At the linear response in r²SCAN level, Hf3Si2 (P4/mbm) shows an electron-phonon coupling λ of 0.40.

At the linear response in r²SCAN level, La2Rh4Zn3 (Cmce) shows an electron-phonon coupling λ of 0.408.